Computed values

* SrRhBi (Pnma), (010) surface: r2SCAN meta-GGA work function 3.2 eV